## Nb2MoSiGe5 in C2, monoclinic
r2SCAN results
average distance from the Mo site to its 10 nearest neighbors: 2.750 Å